Computed values

| formula | case | functional | remark | result |
|---|---|---|---|---|
| a-InZnO (In:Zn = 1:2) | Zn atom (bonded to 4 O at 1.98 to 2.06 Å), defect-free, quenched sample 1 | r2SCAN with semicore states | such values missed their lab check; a learned potential made the glass | ⁶⁷Zn quadrupole coupling constant (C_Q) 20.1 MHz |
| amorphous In-Ga-Zn oxide (In:Ga:Zn = 3:1:1) | Zn atom (bonded to 4 O at 1.95 to 2.09 Å), defect-free, quenched sample 4 | r2SCAN with semicore states | such values missed their lab check; a learned potential made the glass | ⁶⁷Zn quadrupole coupling constant (C_Q) 21.0 MHz |
| a-InGaZnO (In:Ga:Zn = 2:1:1) | Zn atom (bonded to 5 O; to 4 O without the defect; 2.56 Å from the defect) at interstitial H (charge -1; as a hydroxyl; nearest metals Zn at 2.5 Å, Zn at 2.6 Å, Ga at 2.7 Å, In at 2.8 Å and Ga at 3.0 Å) | HSE06 on r2SCAN geometries | such values missed their lab check; a learned potential made the glass; the structure isn't a minimum in HSE06; metals trap two of the electrons, and in HSE06 such forms are almost never as stable as charge +1; includes a lasting rearrangement of the glass | ⁶⁷Zn quadrupole coupling constant (C_Q) -22.0 MHz |
| a-InZnO (In:Zn = 1:3) | Zn atom (bonded to 5 O; 2.56 Å from the defect) at interstitial H (charge +1; as a hydroxyl; nearest metals Zn at 2.3 Å, Zn at 2.4 Å, Zn at 2.4 Å, Zn at 2.6 Å and Zn at 2.6 Å) | r2SCAN | such values missed their lab check; a learned potential made the glass; the sign means little, as η is near 1 | ⁶⁷Zn quadrupole coupling constant (C_Q) 9.7 MHz; η (EFG) 0.94 |
| amorphous Ga-Zn oxide (Ga:Zn = 2:1) | Zn atom (bonded to 4 O at 1.95 to 2.08 Å), defect-free, quenched sample 1 | r2SCAN with semicore states | such values missed their lab check; a learned potential made the glass | ⁶⁷Zn quadrupole coupling constant (C_Q) -11.0 MHz |
| non-crystalline InGaZnO4 | Zn atom (bonded to 4 O at 1.87 to 2.00 Å), defect-free, quenched sample 2 | r2SCAN with semicore states | such values missed their lab check; a learned potential made the glass | ⁶⁷Zn quadrupole coupling constant (C_Q) -23.2 MHz |
| a-InGaZnO (In:Ga:Zn = 2:2:1) | Zn atom (bonded to 4 O; 3.56 Å from the defect) at interstitial H (charge +1; as a hydroxyl; nearest metals Ga at 2.4 Å, In at 2.6 Å, In at 2.7 Å, In at 3.0 Å and Ga at 3.3 Å) | r2SCAN | such values missed their lab check; a learned potential made the glass; includes a lasting rearrangement of the glass; the sign means little, as η is near 1 | ⁶⁷Zn quadrupole coupling constant (C_Q) -18.4 MHz; η (EFG) 0.97 |
| a-GaZnO (Ga:Zn = 1:2) | Zn atom (bonded to 4 O; 2.92 Å from the defect) at interstitial H (charge -1; as H on metal; nearest metals Ga at 1.6 Å, Zn at 1.8 Å, Zn at 2.8 Å, Ga at 2.9 Å and Ga at 2.9 Å) | HSE06 on r2SCAN geometries | such values missed their lab check; a learned potential made the glass; usually not the lowest form at this charge | ⁶⁷Zn quadrupole coupling constant (C_Q) 15.4 MHz |
| a-InGaZnO (In:Ga:Zn = 2:1:3) | Zn atom (bonded to 4 O; 3.66 Å from the defect) at an O vacancy (charge +2; the missing O was bonded to 2 In, 1 Ga and 1 Zn; nearest metals In at 2.2 Å, Ga at 2.3 Å, In at 2.3 Å, Zn at 2.9 Å and Zn at 3.4 Å) | LAK on r2SCAN geometries | such values missed their lab check; a learned potential made the glass; includes a lasting rearrangement of the glass | ⁶⁷Zn quadrupole coupling constant (C_Q) 18.5 MHz |
| a-InGaZnO (In:Ga:Zn = 5:1:6) | Zn atom (bonded to 5 O; to 4 O without the defect; 3.89 Å from the defect) at interstitial H (charge -1; as H on metal; nearest metals In at 1.9 Å, In at 1.9 Å, In at 2.8 Å, Zn at 3.0 Å and Zn at 3.2 Å) | HSE06 on r2SCAN geometries | such values missed their lab check; a learned potential made the glass; usually not the lowest form at this charge | ⁶⁷Zn quadrupole coupling constant (C_Q) -18.5 MHz |
| a-GaZnO (Ga:Zn = 1:5) | Zn atom (bonded to 4 O; 2.95 Å from the defect) at interstitial H (charge -1; as a hydroxyl; nearest metals Zn at 2.4 Å, Zn at 2.4 Å, Zn at 2.4 Å, Ga at 2.9 Å and Zn at 2.9 Å) | r2SCAN | such values missed their lab check; a learned potential made the glass; metals trap two of the electrons, and in HSE06 such forms are almost never as stable as charge +1 | ⁶⁷Zn quadrupole coupling constant (C_Q) 21.3 MHz; η (EFG) 0.15 |
| amorphous In-Ga-Zn oxide (In:Ga:Zn = 1:3:6) | Zn atom (bonded to 5 O; to 4 O without the defect; 2.46 Å from the defect) at interstitial H (charge -1; as a hydroxyl; nearest metals Zn at 2.5 Å, Ga at 2.5 Å, In at 2.6 Å, Zn at 2.6 Å and Zn at 2.9 Å) | r2SCAN | such values missed their lab check; a learned potential made the glass; metals trap two of the electrons, and in HSE06 such forms are almost never as stable as charge +1; includes a lasting rearrangement of the glass | ⁶⁷Zn quadrupole coupling constant (C_Q) -8.1 MHz; η (EFG) 0.82 |